Formula, Space group, System, Method, Remark, Result
triclinic Cd4GaP7, #1, distant pair, optB86b-vdW, doubtful: it includes the strain energy of another functional's geometry, energy of the pair relative to the two isolated defects -0.273 eV
monoclinic ordered SnS1.5Te0.5, #12, "2D sheet, 1 layer thick", rev-vdW-DF2, -, conduction band minimum below the vacuum level 5.56 eV